{"formula": "CsAuS2O8", "sg": "P-1", "xc": "G0W0+BSE", "electron–hole binding energy of the lowest direct excitonic state [eV]": 2.633, "optical gap (lowest bright exciton) [eV]": 4.638, "refractive index n at 589 nm with electron-hole interaction": 1.716}
{"formula": "C4H4N8", "sg": "P21/c", "xc": "rVV10", "effective mass of electrons [m₀]": 1.67}
{"formula": "C₁₁H₂₄Cl₆Tl₂Te₂", "sg": "P1̄", "xc": "PET-MAD-S 1.6+D3(BJ) (machine-learned potential)", "volume [Å^3/atom]": 14}
{"formula": "SrInN", "sg": "P4/nmm", "xc": "HSE06", "remark": "doubtful: it includes the strain energy of another functional's geometry", "formation energy [eV/atom]": -0.4}
{"formula": "wolframite-type MnMoO4", "sg": "P2/c", "xc": "PBEsol+DMFT", "remark": "not the ground state", "maximum PM-phase persistent d-shell moment [μ_B]": 4.751, "maximum equal-time d-shell moment [μ_B]": 4.778}
{"formula": "ordered MoS₀.₅Se₁.₅", "sg": "P3m1", "xc": "rev-vdW-DF2", "bulk elastic modulus [GPa]": 52}
{"formula": "Mn₂Co₃Pt₄Ni₃", "sg": "P2/m", "case": "+1.5% biaxial strain in the (001) plane", "xc": "GGA-PBEsol", "magnetization M [μB/atom]": 1.3}
{"formula": "H₄NiNBr₃", "sg": "P6₃", "xc": "r²SCAN", "remark": "doubtful", "hole effective mass (harmonic mean over directions) [m₀]": 1.368}